Calculations on the reaction O-WF5* + N2H4 → O-WF4(NHNH2)* + HF (co-reactant's ligand exchange; following O-H* + WF6 → O-WF5* + HF; the grafted W is bonded to one O of the surface) on α-cristobalite SiO2(101) with single silanols (one OH per surface Si) at 4.9 per nm² (lateral cell area of 1.63 nm²) with r2SCAN+rVV10 yield a transition-state Bader charge of the reacting O atom of -1.44 e, a transition-state Bader charge of the reacting W atom of 3.24 e, a transition-state Bader charge of the reacting F atom of -0.74 e and a transition-state Bader charge of the reacting N atom of -0.78 e.
With optB88-vdW//rev-vdW-DF2, we obtain for CoCp2 adsorbed on Co/Si-terminated CoSi(100) precovered with 3.8 I per nm² (lateral cell area: 1.56 nm²) (remark: the same calculation in rev-vdW-DF2 missed its lab check on clean surfaces; the search may have missed a lower arrangement of the layer) a ΔE_ads (negative for stable adsorption) of -2.33 eV and a coverage-induced change in adsorption energy from the clean surface (positive if weaker) of -0.92 eV.
With PBEsol, we obtain for Ti-site-substituted PbTiO3 in the perovskite structure (6 Zr per 8 f.u.) (one special quasirandom structure, stress-free, monoclinic Cc) (remark: not checked against measurements) a lowest Γ-point optical phonon frequency (40-atom cell, no LO-TO splitting) of 35 1/cm and a maximum zone-center optical frequency ω_max for the 40-atom cell excluding LO-TO splitting of 780 1/cm.
Calculations on the reaction Sn-O + H2O → Sn-OH + H-O of one molecule with one Sn-O bond in SnO2 in the amorphous state (one representative bond, d(Sn–O) = 2.04 Å, forming ∠Sn–O–Sn = 109° and 133°, attacked Sn bound to 7 O, leaving O to 3 Sn) with PBE0-D3(BJ) on r2SCAN+rVV10 geometries (remark: a learned potential made the glass) yield a theoretical supercell bandgap at the Γ point prior to insertion of the molecule of 2.87 eV, a theoretical zone-center band gap of the supercell with the intact molecule next to the reaction site of 2.86 eV, a theoretical band gap Eg at Γ for the transition structure of 2.86 eV and a theoretical product-state energy gap of the cell at the Gamma point of 2.74 eV.
With transition-state theory on r2SCAN+rVV10, we obtain for Na_1 on Ta(110) (remark: this method missed its lab check on barriers; the prefactor is assumed, and may be tenfold off; only a scale, as the barrier is under 3 kT) a single-path hopping rate in the most favorable direction at 25 °C of 2.3e+12 s⁻¹, a single-path hopping rate in the most favorable direction at 100 °C of 3.6e+12 s⁻¹, a single-path hopping rate in the most favorable direction at 250 °C of 6.3e+12 s⁻¹ and a single-path hopping rate in the most favorable direction at 400 °C of 9.1e+12 s⁻¹.
Calculations on an In atom (bonded to 5 O at 2.08 to 2.28 Å) in amorphous In-Ga-Zn oxide (In:Ga:Zn = 1:3:6) (defect-free, quenched sample 8) with HSE06 on r2SCAN geometries (remark: such values missed their lab check, which had only other elements; a learned potential made the glass) yield a C_Q (e²qQ/h) of ¹¹⁵In of 106 MHz.
Calculations on Co substituting for Hf (CoHf) in HfSiO4 in No. 141 (charge 0, spin 5/2, about Cs symmetry, nucleus: Si with 4 O at 1.58 to 1.66 Å, 3.3 Å from the atom with the most spin) with DD-PBE0 on HSE06 geometries (remark: the isotropic part lacks core polarization) yield a ²⁹Si isotropic hyperfine coupling constant of 5.97 MHz and an axial spin-dipolar term b of the ²⁹Si A-tensor (A∥ = a_iso + 2b) of -0.27 MHz.
Calculations on the reaction NiCl2* + TMEDA(g) → NiCl2(TMEDA)* (TMEDA = tetramethylethylenediamine) at a top Ni atom (originally bonded to 5 O) on bare NiO(100) surface (A = 1.38 nm² per surface cell) with r2SCAN+rVV10 (remark: not checked against measurements) yield a reaction energy of the ligand uptake step of -1.72 eV.
Calculations on C substituting for Si at the coincidence interface of tetragonal MoSi2(110) with O-terminated α-quartz SiO2(0001) (one solute atom per 1.59 nm², matched at 9:7 surface cells, rotated by 19°, SiO2 strained by 4.4% and 4%) with r2SCAN (remark: not checked against measurements; an idealized interface, with no sites tried inside the SiO2; the partner has distorted; the conductor would break within itself first; the fracture surfaces are metastable; the bare oxygen-rich face may have a lower form) yield an E_seg^FS, substitutional solute from bulk MoSi2 to the MoSi2 fracture surface (negative = bound) of -3.78 eV.
With r2SCAN-D4/SMD//B3LYP-D4, we obtain for Si-N bond scission by aqueous H3PO4 in Si(NHSiH3)(NH2)2-NH2 (a model cluster for Si3N4) (microsolvated by 3 extra waters, 1 mol/L etchant, associative route) (remark: this method missed its lab check) a relative Gibbs energy of intermediate 4 (adduct, 25 °C, separated reactants taken as zero) of -68.1 kJ/mol and a relative free energy ΔG of the adduct IM5 at 25 °C (separated reactants taken as zero) of -110.0 kJ/mol.
Calculations on a Mn interstitial defect (Mn_i) in C40 MoSi2 with DD-RSH-CAM (remark: a lower state may be missing; a charge may not be stable; a further charge may be stable; this method missed its lab check) yield an upper limit of the stable charge-state range of 1 e and a lowest value of q among the stable charge states of -1 e.
With DD-PBE0, we obtain for Cl on O's site in amorphous In-Ga-Zn oxide (In:Ga:Zn = 1:4:1) (mean over sites, Fermi level at the conduction band minimum, against ½Cl2 and ½O2) (remark: a learned potential made the glass; not checked against measurements; some of its traps are shallow in r2SCAN, and may ionise in a larger cell) an E_f (q = -1) of 2.90 eV.
With HSE06 (partly with r2SCAN force constants) + T-matrix and Boltzmann transport, we obtain for a F interstitial defect (F_i) in C in No. 227 (defects of charge -1, ignoring scattering from mobile carriers) (remark: the same calculation in r2SCAN missed its lab check on dopants that give free carriers; may not be converged in the phonon mesh; from a small supercell, whose images affect the defect strongly; rough, as an atom is too loosely held to be harmonic) a lattice thermal conductivity at 300 K for a defect concentration of 1 × 10¹⁷ cm⁻³ of 2610 W m⁻¹ K⁻¹, a kL (300 K, defect conc. 1e18 cm⁻³) of 2520 W m⁻¹ K⁻¹, a kL (300 K, defect conc. 1e19 cm⁻³) of 2040 W m⁻¹ K⁻¹, a phononic thermal conductivity at 300 K with 1 × 10²⁰ defects per cubic centimeter of 1010 W m⁻¹ K⁻¹ and a lattice thermal conductivity (LTC) with 1 × 10^21 defects/cm^3 at T = 300 K of 301 W m⁻¹ K⁻¹.
With PBEsol ΔSCF on HSE06 geometries, we obtain for a Si atom (bonded to 4 Si at 2.34 to 2.37 Å; 2.6 Å from the defect's centre; 7.5 Å into the Si from the other interface) at interstitial H (charge -1; 7.9 Å into the Si from the interface) in a stack of Si4O5N2 layer on the (001) surface of silicon (remark: atoms' shifts narrowly missed their lab check; one small model of the interface; the frozen core made Si's shifts 12% too large in test molecules) a ΔBE (Si 2p, same atom, with defect minus without) of -0.53 eV, a contribution of initial-state effects to the silicon 2p XPS shift compared with the same atom without the defect of -0.49 eV and a screening part of the defect-induced Si 2p core-level shift (same atom, with vs. without the defect) of -0.04 eV.
Calculations on the aqueous conversion of [Ce(C5H7O2)(OH)(H2O)6]²⁺ (tricapped trigonal prismatic, singlet, ligand bound by 2 carbonyl O) to [Ce(C5H7O2)(OH)(H2O)5]²⁺ (dodecahedral, singlet, ligand bound by 2 carbonyl O) (balanced by liquid water; ligand, in any protonation state: acetylacetonate) with ωB97M-V/SMD//B3LYP-D4 with no outer waters (remark: not checked against measurements) yield a ΔG° at 25 °C of -9.2 kJ/mol.
Calculations on random substitution of silicon by fluorine in NiSi in No. 62 (6.2 defects per 100 lattice sites, i.e. 12% of the Si sublattice) with r2SCAN on PBEsol geometries (remark: many defects may have changed form on relaxing; a cell changed shape, which a film might not allow) yield an approximate percentage of the projected density of states at EF on Ni atoms of 83 %, an approximate percentage of the projected density of states at EF on Si atoms of 14 % and an approximate percentage of the projected density of states at EF on F atoms of 3 %.
Calculations on a surface Cu atom (bonded to 9 Cu, and to O of the adsorbate; 0.1 Å above the adsorbate-free surface's top heavy atom; one of 2 alike) beside intact adsorbed Si(OMe)4 on clean (111) surface of copper (adsorbate coverage of 1.14 per nm²) with RPBE ΔSCF on r2SCAN+rVV10 geometries (remark: its lab check passed, but had no case like this) yield a binding energy of the Cu 2p3/2 photoemission line (zero at the Fermi level, calibrated using one measured line) of 932.46 eV and a copper 2p3/2 core-electron binding energy shift (ΔCEBE) from the same level in the substrate of -0.35 eV.
With r2SCAN, we obtain for Mn substituting for Sc (MnSc) in ScAl in No. 221 (remark: not checked against measurements) a solution energy of Mn relative to bulk Mn and bulk Sc of 0.70 eV.
Calculations on Co substituting for Mg (CoMg) in MgO (charge -1, spin 1, about Oh symmetry, nucleus: O with 5 Mg at 2.01 to 2.08 Å and 1 Co at 2.21 Å, 2.21 Å from the atom with the most spin, mean of 6 alike) with HSE06 yield a smallest-magnitude principal value of the ¹⁷O hyperfine tensor of -12.6 MHz, an oxygen-17 hyperfine interaction tensor eigenvalue with the middle absolute value of -12.6 MHz, a ¹⁷O HFC principal value Aii (greatest in magnitude) of -20.2 MHz and an A_iso^core(¹⁷O) of 0.96 MHz.
Calculations on vanadium substituting for Ta in Ta2N in No. 162 (element-rich limits at μi = μi(pure element) or where a vacancy formation energy reaches zero, other compounds neglected) with PBEsol on r2SCAN geometries (remark: not checked against measurements) yield a defect formation energy of dissolved V, Ta-rich chemical potentials, bulk V reference of 0.22 eV and a defect formation energy of dissolved V, N-rich chemical potentials, bulk V reference of -1.37 eV.
Calculations on an In atom (bonded to 6 O; 3.59 Å from the defect) at an O vacancy holding one H (charge +1; as H on metal; the missing O was bonded to 4 In; nearest metals In at 1.9 Å, In at 2.2 Å, In at 2.2 Å, In at 2.7 Å and In at 3.4 Å) in amorphous In2O3 with LAK on r2SCAN geometries (remark: such values missed their lab check, which had only other elements; a learned potential made the glass; the sign means little, as η is near 1) yield a C_Q (e²qQ/h) of ¹¹⁵In of 127 MHz.
Calculations on a Zn atom (bonded to 4 O; 2.67 Å from the defect) at an O vacancy holding one H (charge +1; as H on metal; the missing O was bonded to 1 Ga and 3 Zn; nearest metals Ga at 1.9 Å, Zn at 2.1 Å, Zn at 2.7 Å, Ga at 2.8 Å and Zn at 3.1 Å) in a-GaZnO (Ga:Zn = 1:1) with r2SCAN (remark: such values missed their lab check; a learned potential made the glass) yield a ⁶⁷Zn quadrupole coupling constant (C_Q) of 32.9 MHz and a quadrupolar asymmetry parameter ηQ of 0.84.
With r2SCAN, we obtain for a Fe interstitial defect (Fe_i) in AlN (q = +3, spin S = 1/2) a smallest eigenvalue of the on-site force-constant matrix of Fe of 20.5 eV/Å², a middle eigenvalue of the on-site force-constant matrix of Fe of 28.8 eV/Å² and a largest eigenvalue of the on-site force-constant matrix of Fe of 28.8 eV/Å².
With ωB97M-V//ωB97X-D3(BJ), we obtain for the gas-phase dissociation Zr(SiMe3)(OMe)3 → Zr(OMe)3 + SiMe3 (remark: not checked against measurements) a dissociation energy at 0 K of 2.58 eV.